Simulation summary

At the HSE06 level, the B hop via Si2+–O–Si4+ (Si(001)/SiO₂ interface, model B, crossing 22, θ(Si–O–Si) = 151°, q = +1) shows a migration energy of 2.04 eV.